Calculated properties

crystal; space group; system; method; remark; result
MgAuZn2; No. 139; -; PET-MAD-S 1.6 (machine-learned potential); -; B_0 80 GPa
SrGaAlSe4; No. 125; -; HSE06; without LO-TO splitting; highest Γ-point phonon frequency 408 cm-1
Li3Hf2ZrSe6; No. 162; -; SCAN+rVV10; -; ΔE_f -1.47 eV atom⁻¹
Ca2AgCuAs2; P-6m2; on the lattice of Sr2AgCuAs2; MS1; -; density of electronic states g(E) within roughly 0.2 eV on either side of the Fermi level 0.109 states/eV per atom
BiSbAlS4Br; No. 8; ε_biax = -0.8% in the (001) plane; HSE06+D3(BJ); -; computed energy band gap 2.17 eV
Mg2CdZnTe4; No. 115; ε_biax = +1% in the (110) plane; r2SCAN; -; "lowest zone-center optical phonon frequency (negative if imaginary) 34.80 cm-1; mean high-frequency relative permittivity 6.172; n_∞ (orientational average) 2.484"
VFeF6; No. 148; ε_biax = +1% in the (0001) plane; HSE06; doubtful; computed energy band gap 2.46 eV
Cd4Se3Te; No. 160; -; optB88-vdW; -; ΔE_f -0.53 eV atom⁻¹
Cd2TiSe2S2; No. 42; -; HSE06; -; computed energy band gap 2.12 eV
InGaSbAs; No. 129; -; r²SCAN+SOC; doubtful; density of electronic states g(E) within roughly 0.2 eV on either side of the Fermi level 0.331 states/eV per atom
Ga2TeS; P63mc; -; HSE06+D3; -; computed E_g (direct) 1.461 eV
tungsten semicarbide (W2C); No. 166; -; PET-OMAD-S (machine-learned potential); -; volume 12.2 Å3/atom
LaAuS2; R-3m; -; HSE06; -; electron band mass 0.67 m_e
SrPbCd2O2S2; No. 156; -; rVV10; -; "elastic stiffness c33 86.06 GPa; elastic stiffness c44 21.58 GPa; ν_H 0.339"
HfZrN2O; I4mm; at 6 GPa; LDA; -; computed E_g (direct) 2.038 eV
In2Al2P3As; No. 115; -; PET-MAD-S 1.6 (machine-learned potential); -; volume 23.6 Å3/atom
PbAl2SnO6; No. 38; -; r2SCAN; doubtful; direction-averaged hole mass m_h (harmonic mean) 1.269 m_e
Hf2Zr2CN3; No. 156; -; SG4; -; volume 11.8 Å3/atom
L12 TiPt3; -; uniaxial [111] strain of +1%; optB86b-vdW; -; "density of electronic states g(E) within roughly 0.2 eV on either side of the Fermi level 0.461 states/eV per atom; average Fermi velocity 2.436 10⁵ m/s; strain energy 1.655 meV per atom; uniaxial stress (tension positive) 3.595 GPa"
MgAu2F8; No. 12; -; rVV10; doubtful; electron band mass 1.18 m_e
GdIr3Pt2; No. 191; -; r2SCAN; -; "elastic stiffness c13 152.9 GPa; elastic stiffness c33 469.7 GPa; elastic stiffness c44 105.0 GPa; largest on-site spin moment 6.786 μB; ν_H 0.312; longitudinal wave velocity of the polycrystalline aggregate 4.599 km/s"
VMnIrNi; Pmmm; +2% uniaxial strain along [100], other dimensions held; PBEsol; doubtful; lowest zone-center optical phonon frequency (negative if imaginary) 149.4 cm-1
ScSbO4; No. 14; -; MACE-MPA-0 (machine-learned potential); -; volume 12.2 Å3/atom
La2MgZnN; No. 123; pressurized to 1.5 GPa; r2SCAN; -; volume 22.2 Å3/atom